r2SCAN+SOC run on monoclinic BiSnBS₄ (P2₁), conduction electrons finished: highest power factor over relaxation time (300 K) = 17 ×10¹⁰ W/(m K² s), highest power factor over relaxation time (600 K) = 31 ×10¹⁰ W/(m K² s), highest power factor over relaxation time (900 K) = 37 ×10¹⁰ W/(m K² s)